3R-MoS$_2$, free-standing 2D crystal, 2L
functional: PBE+D3(BJ)
remark: doubtful
electron effective mass: 0.77 m0

La4Sb3 (I-43d), neutral Sb vacancy, 28-atom cell
functional: WC
electronic density of states near the Fermi level (within about 0.4 eV): 0.985 states/eV per atom

Cd1 Cl2 (P-4m2), free-standing 2D crystal, 1L
functional: r²SCAN+rVV10
remark: doubtful
m$_h$* (harmonic average over directions): 1.618 m0

rutile GeO2 (P42/mnm), (001) surface, 4.4 Å film
functional: MS2
electron affinity: 6.4 eV

Si3CGe2 (P3m1), (11-20) surface, 3.6 Å film
functional: DFT-PBEsol
electron affinity: 4.4 eV

Fe1 Ni1 Si4 (R-3m), (11-20) surface, 3.8 Å thick film
functional: DFT (LDA)
remark: doubtful
surface energy σ: 1.9 J m⁻²

Co1 Fe4 Ni3 (Cmmm)
functional: EAM (force field)
G$_{Hill}$: 49.63 GPa
isotropic Young's modulus in the Voigt–Reuss–Hill (VRH) scheme: 133.1 GPa
Poisson's ratio (Hill): 0.341

Ni1 Si1 V1 (F-43m)
functional: PET-OMat-S (machine-learned potential)
longitudinal acoustic velocity (polycrystalline average): 6.748 km/s
isotropic aggregate V$_S$: 3.600 km/s
Debye temperature derived from elastic moduli: 501.2 K

stishovite (SiO$_2$) (P4$_2$/mnm), $\mathrm{Sn_{Si}}$, substitution level 1/16
functional: MACE-MPA-0 (machine-learned potential)
energy of substitution: 4.7 eV

ordered Ba$_{0.5}$Ca$_{0.5}$Al$_4$ (Cmmm), $\mathrm{Rb_{Ba}}$, substitution level 1/4
functional: PET-OMat-S (machine-learned potential)
energy of substitution: 1.7 eV

Ag1 K1 O3 Si1 (C2/c), (001) surface, 10.0 Å thick film
functional: DFT-r2SCAN
surface energy σ: -0.1 J m⁻²

TiHfCN (R3m), neutral C vacancy, 28-atom cell, from the pure elements
functional: rev-vdW-DF2
remark: doubtful: it includes the strain energy of another functional's geometry
ΔE$_f$: 1.7 eV

monoclinic ZrO$_2$, (001) surface, 7.8 Å thick film
functional: DFT-PBEsol
E$_{vac}$ − E$_{VBM}$: 7.2 eV

LaY (R-3m), (10-10) surface, 5.3 Å film
functional: DFT-PBE
surface energy σ: 0.9 J m⁻²

W2Mo3Si3 (Ibam)
functional: DFT-PBEsol
electronic density of states near the Fermi level (within about 0.4 eV): 0.586 states/eV per atom

In3P2Sb (I-4m2), (100) surface, 8.6 Å film
functional: DFT-PBEsol
surface energy σ: 0.5 J m⁻²